First-principles data

r2SCAN meta-GGA run on RhRuZr2 (Amm2) finished: incompressibility = 178 GPa
TASK run on Hf2Pt2InBi (I-42d) finished: calculated largest energy gap near the Fermi level = 1.087 eV, calculated occupied-unoccupied gap = 1.087 eV
SevenNet-0 (machine-learned potential) run on InPt4Pd4 (I4/mmm) finished: atomic volume = 16 Å³/atom
HSE06 hybrid DFT run on YHOSe(010) surface (P21/m), 5.9 Å film finished: calculated band gap = 3.3 eV
DFT (PBEsol) run on InY2La(100) surface (I-4m2), 4.8 Å film finished: vacuum work function = 2.9 eV
DFT (PBEsol) run on BiCa2F (P4/nmm) finished: Debye temperature from elastic constants = 256.5 K
HISS run on RuRh3Co2 (P3m1) finished: average DOS within approximately ±0.2 eV of the Fermi level = 0.360 states/eV per atom, spin polarization near the Fermi level = -14.17 %, largest atomic spin magnetic moment = 2.292 μB
r2SCAN meta-GGA run on Ga4Zn3PtBa2 (P-4m2), neutral Ba self-interstitial (Ba_i), 30-atom cell finished: greatest distance moved by any host atom = 2.744 Å
PET-OMat-S+D3(BJ) (machine-learned potential) run on HfSe3 (P21/m), Rh substituting for Se (site 1 of 3), 1 in 24 finished: energy of substitution = 1.4 eV
DFT-LDA run on Ni (Fm-3m), W substituting for Ni, 1 in 27 finished: spin polarization near the Fermi level = -39.89 %, largest atomic spin magnetic moment = 0.547 μB
r²SCAN+D3(BJ)-ATM run on ScMg2Ge (P4/mmm), neutral Mg-on-Ge antisite defect (Mg_Ge), 32-atom cell finished: average DOS within approximately ±0.4 eV of the Fermi level = 0.368 states/eV per atom
HSE06 hybrid DFT run on tetragonal GaAgS2, Pd incorporated on the Ag sublattice (Pd_Ag), 12.5% Pd finished: calculated largest energy gap near the Fermi level = 1.729 eV, calculated occupied-unoccupied gap = 1.729 eV, M_tot per cell = 1 μB, largest atomic spin magnetic moment = 0.668 μB; vs observed: undoped GaAgS2 (I-42d): band gap = 2.73 eV (direct)